Calculated properties

Calculations on an Al atom occupying a C lattice site in 4H-silicon carbide (4H, C(h) site, charge state +1, 2 unpaired electrons, free-carrier scattering neglected, directionally averaged) with PBEsol (partly with r2SCAN force constants) + T-matrix and Boltzmann transport (remark: the same calculation in r2SCAN missed its lab check on dopants that give free carriers; the defect's scattering is probably a little low; leaves out scattering by the defect's spin or reorientation; rough, as it's largely extrapolated to long waves; from a small supercell, whose images affect the defect strongly; sensitive to a small gap between the defect's levels) yield a k_L (300 K, defect conc. 1e21 cm⁻³) of 50.0 W/m·K.